Task: estimate the rev-vdW-DF2//r2SCAN+rVV10 result for the reaction 1/2 Cl2(g) → Cl(surface) on initially unpassivated, dimerized silicon (100) in the buckled p(2×2) structure, after adsorbing 3.4 chlorine atoms per nm² (lateral cell area of 1.18 nm²) (remark: r2SCAN+rVV10 missed its lab check on metals).
Answer: average ΔE of reaction over the coverage range from zero to the present coverage -2.60 eV and incremental reaction energy, averaged from 1.7 per nm² up to this coverage -2.59 eV

Task: estimate the r2SCAN+rVV10 result for the band of the bend of OH bonded to Si (the highest in wavenumber of 3 such; one mode per cell) at the reacting site after the step Mo(CO)6 → Mo(CO)5* + CO on SiO$_{2}$(101) (α-cristobalite, 4.9 single silanols/nm²) (lateral cell size 1.6 nm²) (remark: not checked against measurements; the product may have lower forms).
Answer: surface-normal component of the infrared intensity per cell 2.6 km/mol

Q: What does rev-vdW-DF2 give for the reaction C2H5* → CH3* + CH2* on Si-terminated C54-TiSi2(111)?
A: The C–C distance at the transition state (breaking bond) is 2.15 Å, the transition-state imaginary-mode wavenumber with immobile slab atoms, sign dropped is 582 1/cm, the Q$_{ads}$^TS (Bader, net) is -0.96 e and the zero-point energy correction to the forward activation energy is -0.12 eV.

Q: What does HSE06-D3(BJ)//r2SCAN+rVV10 give for the ligand transfer F* + AlCl(CH3)2 → CH3* + AlFCl(CH3), which hands CH3 to a top Zr atom (originally bonded to 6 F; already with 2 CH3 in place of as many F) on (100) face of β-ZrF$_{4}$ (lateral cell area of 1.54 nm²) (remark: r2SCAN+rVV10 missed its lab check on barriers; a higher saddle may lie on the way; a lower path may exist; the barrier may be largely the molecule's release from another site; the saddle may be that of another motion; this method's largest rise lies between other states)?
A: The activation barrier relative to the adsorbed state is 2.05 eV, the TS energy relative to separated reactants is 0.56 eV and the barrier for the reverse step, starting from an intermediate is 1.13 eV.

Q: What does TASK give for a C dangling bond (backed by three Si) near the interface of nitrided SiO2 on the polar faces of 4H-SiC (1.0 Å into the 4H-SiC from interface 2, the C face, (000-1), of 4H-SiC against nitrided SiO2) (remark: one site in one model; the same calculation in HSE06 failed its lab check)?
A: The defect level (0/-1) above E$_{V}$ of 4H-SiC is 1.33 eV.

Task: estimate the HSE06 on r2SCAN geometries result for the Lomer edge dislocation in BN (F-43m) (Burgers vector 1/2⟨110⟩, line along ⟨110⟩, glide plane (001), lowest core structure found, dipole array with cores 11 Å apart) (remark: not checked against measurements; the crystal between the cell's cores is strongly sheared).
Answer: dislocation line energy (core + elastic), average of the B and N cores 3.664 eV/Å

Q: What does ωB97M-V without VV10//ωB97X-D3(BJ) give for gaseous MoCp(OH) (name: (cyclopentadienyl)(hydroxo)molybdenum)?
A: The magnitude of the dipole moment is 0.10 D.

Q: What does LAK on r2SCAN geometries give for an In atom (bonded to 6 O at 2.09 to 2.47 Å) in amorphous InGaZnO$_{4}$ (pristine, quenched model 5) (remark: such values missed their lab check, which had only other elements; a learned potential made the glass)?
A: The ¹¹⁵In NQCC (C_Q) is 133 MHz.

Task: estimate the GGA-PBEsol result for Cl substituting for Si at the coincidence interface of Si-terminated NiSi2(111) with Ti-terminated TiN(111) (solute coverage 1 atom per 0.88 nm², 7:12 coincidence cell, 10.9° rotation, TiN strained -2.8% and -2.8%) (remark: the same calculation in r2SCAN missed its lab check; an idealized interface, with no sites tried inside the TiN; the conductor would break within itself first).
Answer: Rice-Wang strengthening energy per solute atom (positive = strengthening, negative = embrittling), solute remaining on the NiSi$_{2}$ surface -1.26 eV

Task: estimate the one-shot HSE06 on r2SCAN+rVV10 orbitals and geometries result for a free-standing (100) film of 4 cation layers cut from α-PbO2-type (Pbcn) GeO2 (indexed on a 4.3 × 5.3 × 4.8 Å cell, bare) (remark: not checked against measurements; the k-mesh can miss a band edge).
Answer: bulk-referenced electron affinity (average of the two surfaces) 6.14 eV

Q: What does GGA-PBEsol give for the step along [010] on the Al-ended (100) surface of NiAl (Pm-3m) (unreconstructed, one layer high, from the vicinal (201) surface with terraces 5.7 Å wide, second lowest-energy edge termination in PBEsol at midway chemical potentials, whose least coordinated atom is Al with 6 neighbours, with 0.5 more Al atoms per period than the crystal and its terraces would have, for the Al atom with 12 neighbours within 2.98 Å)?
A: The atomic shift from the bulk-truncated position perpendicular to the vicinal plane (positive toward the vacuum) is 0.00 Å and the average change from bulk in the lengths of bonds to neighboring atoms is -0.1 %.

Task: estimate the HSE06 on r2SCAN+rVV10 geometries result for w-Al$_{0.83}$Sc$_{0.17}$N:Gd with Gd at 8.33% of cation sites (unstressed, one Al$_{36}$Sc$_{8}$Gd$_{4}$N$_{48}$ SQS, +P to −P along the lowest unconstrained path located, 48 f.u. switched) (remark: 4f levels left out).
Answer: theoretical bandgap energy (at the transition state) 3.91 eV

Q: What does r2SCAN+rVV10 give for Ta(NMe2)5 adsorbed on bare α-Al2O3(0001) (coverage 0.73 per nm², intact) (remark: partly dissociated, with a bond stretched by over 18%; at best metastable, as a reacted form is lower in r2SCAN+rVV10)?
A: The deformation energy of the surface is 1.34 eV, the adsorbate deformation energy is 2.73 eV, the ΔE$_{int}$ of the deformed adsorbate and slab is -6.81 eV and the nonlocal dispersion component of E$_{ads}$ is -1.02 eV.

Q: What does r2SCAN+rVV10 give for an Ga adatom on suspended graphene with a V$_{4}$ vacancy (a C atom plus its three nearest neighbours) (remark: this method missed its lab check)?
A: The adsorption energy at the most stable site, relative to the isolated atom (positive = bound) is 2.54 eV, the saddle-point energy for permeation relative to the free atom is -0.77 eV, the most favourable site energy per Ga atom relative to bulk Ga is 0.49 eV, the E$_{TS}$ for penetration vs. bulk Ga is 2.26 eV, the energy at the most stable site relative to an adatom on the pristine sheet is -1.56 eV and the energy of the penetration transition state referenced to the adatom on the pristine sheet is 0.21 eV.

Q: What does ωB97M-V/SMD//B3LYP-D4 give for H$_{3}$PO$_{4}$ + SiH(OH)(SiH$_{3}$)$_{2}$ → H$_{2}$O + P(O)(OH)$_{2}$(OSiH(SiH$_{3}$)$_{2}$) in aqueous solution (purely implicit solvation in pure water, undissociated molecules at 1 M) (remark: checked against only a few measurements)?
A: The reaction free energy at 25 °C is 2.0 kJ/mol and the E$_{el}$(products) − E$_{el}$(reactants) is -19.8 kJ/mol.

Task: estimate the r2SCAN ΔSCF result for an As antisite on the Ga site neighboring H in an interstitial position in gallium arsenide (GaAs) (charge +1, atom: As with 4 As at 2.48 to 3.05 Å, part of the defect) (remark: such values missed their lab check; one k-point can split like atoms by about 0.3 eV).
Answer: As 3d core-level shift (CLS) referenced to the ideal bulk crystal 1.33 eV, As 3d initial-state CLS vs. defect-free bulk 1.42 eV and final-state term of the As 3d CLS (referenced to the defect-free bulk) -0.09 eV